CsAc2AgS4 (Cmcm) by r²SCAN+rVV10 → average volume per atom 30.2 Å^3/atom
Sr2RhCu2 (Immm) by DFT (r2SCAN) → average volume per atom 22.1 Å^3/atom
SrNiGeSi2 (I4mm) by DFT (r2SCAN) → average volume per atom 17.7 Å^3/atom
Sc4ZrAg (P4/mmm) by DFT (r2SCAN) → average volume per atom 23.0 Å^3/atom
TlPb2MnCl8 (P2/m) by r²SCAN+U+rVV10 → average volume per atom 28.5 Å^3/atom
ZrTaB2 (Amm2) by DFT (r2SCAN) → average volume per atom 12.3 Å^3/atom
HoCuAl (P-62m) by DFT (r2SCAN) → average volume per atom 18.6 Å^3/atom
Ti2Cu3Al (P6_3/mmc) by DFT (r2SCAN) → average volume per atom 13.9 Å^3/atom
BaSnGe (P6_3/mmc) by DFT (r2SCAN) → average volume per atom 31.9 Å^3/atom
Hf4AuC2S (P-6m2) by DFT (r2SCAN) → average volume per atom 15.6 Å^3/atom
TmNi2SbO6 (R3) by r²SCAN+U → average volume per atom 11.3 Å^3/atom
Mn4ZnInC2 (P-6m2) by DFT (r2SCAN) → average volume per atom 12.2 Å^3/atom
C17H17ClN2O2 (Pc) by r²SCAN+rVV10 → average volume per atom 9.3 Å^3/atom
Ca3Rh6Sn5 (Pmmn) by DFT (r2SCAN) → average volume per atom 20.7 Å^3/atom
Ca2PdN (Cmcm) by DFT (r2SCAN) → average volume per atom 18.9 Å^3/atom
LaYGeSe (R3m) by r²SCAN+rVV10 → average volume per atom 27.2 Å^3/atom